wolframite-type GaNbO₄
functional: hybrid DFT (HSE06)
density: 5.936 g/cm³
mean distance to the nearest neighbour: 1.913 Å
lattice constant a: 4.605 Å
lattice constant b: 5.572 Å
lattice constant c: 4.943 Å
β of the conventional cell: 90.61 °

W₂Rh₄CuNi (space group P4/mmm), periodic 1/1 multilayer
functional: DFT (r2SCAN)
density: 13.79 g/cm³
mean distance to the nearest neighbour: 2.655 Å
lattice constant a: 3.854 Å
lattice constant c: 7.305 Å
mean distance from Cu to its 12 nearest neighbours: 2.679 Å
mean distance from Ni to its 12 nearest neighbours: 2.678 Å

Mo2W2Ir2PtAg (space group Pm), 2 + 2 superlattice
functional: DFT (r2SCAN)
density: 17.02 g/cm³
mean distance to the nearest neighbour: 2.745 Å
lattice constant a: 8.960 Å
lattice constant b: 2.760 Å
lattice constant c: 9.838 Å
β of the conventional cell: 90.00 °

YLuH2ClI3 (space group P3m1), 2 + 2 superlattice
functional: HSE06+D3
density: 5.688 g/cm³
mean distance to the nearest neighbour: 2.622 Å
lattice constant a: 3.887 Å
lattice constant c: 30.43 Å
mean distance from Y to its 3 nearest neighbours: 2.245 Å
mean distance from Lu to its 3 nearest neighbours: 2.244 Å

ordered ZrTaPt₂Si₀.₅Ge₁.₅ (space group Pm), periodic 1/1 multilayer
functional: DFT (r2SCAN)
density: 13.34 g/cm³
mean distance to the nearest neighbour: 2.542 Å
lattice constant a: 6.550 Å
lattice constant b: 3.936 Å
lattice constant c: 7.585 Å
β of the conventional cell: 90.08 °

Co₂Ni (space group Pnma)
functional: DFT-PBEsol
density: 9.433 g/cm³
mean distance to the nearest neighbour: 2.427 Å
lattice constant a: 4.883 Å
lattice constant b: 3.468 Å
lattice constant c: 7.343 Å
mean distance from Ni to its 12 nearest neighbours: 2.450 Å

Fe₂Co₂Al₃Si (space group P4/mmm), periodic 4/4 multilayer
functional: DFT-PBEsol
density: 6.346 g/cm³
mean distance to the nearest neighbour: 2.406 Å
lattice constant a: 2.809 Å
lattice constant c: 22.46 Å
mean distance from Fe to its 8 nearest neighbours: 2.433 Å
mean distance from Co to its 8 nearest neighbours: 2.433 Å

TiVMo2Se4Te4 (space group P3m1), 1 + 1 superlattice
functional: r2SCAN+rVV10
density: 6.550 g/cm³
mean distance to the nearest neighbour: 2.618 Å
lattice constant a: 3.491 Å
lattice constant c: 26.82 Å
mean distance from Ti to its 6 nearest neighbours: 2.650 Å
mean distance from V to its 6 nearest neighbours: 2.536 Å

MgTaPtAu (space group P4mm), 1 + 1 superlattice
functional: DFT (r2SCAN)
density: 14.97 g/cm³
mean distance to the nearest neighbour: 2.802 Å
lattice constant a: 2.920 Å
lattice constant c: 7.770 Å
mean distance from Pt to its 12 nearest neighbours: 2.831 Å
mean distance from Au to its 12 nearest neighbours: 2.896 Å

TaSeS (space group R3m), 4 + 4 superlattice
functional: r2SCAN+D3(BJ)
density: 7.809 g/cm³
mean distance to the nearest neighbour: 2.530 Å
lattice constant a: 3.383 Å
lattice constant c: 75.15 Å
mean distance from Se to its 3 nearest neighbours: 2.579 Å
mean distance from S to its 3 nearest neighbours: 2.483 Å

Fe4Co2SiGe (space group Pmn21), 2 + 2 superlattice
functional: DFT (r2SCAN)
density: 8.225 g/cm³
mean distance to the nearest neighbour: 2.412 Å
lattice constant a: 3.981 Å
lattice constant b: 7.966 Å
lattice constant c: 5.627 Å
mean distance from Ge to its 8 nearest neighbours: 2.453 Å

Ni2ZrTi (space group Pm), 1 + 1 superlattice
functional: DFT-PBEsol
density: 7.198 g/cm³
mean distance to the nearest neighbour: 2.560 Å
lattice constant a: 3.100 Å
lattice constant b: 3.970 Å
lattice constant c: 5.040 Å
β of the conventional cell: 107.4 °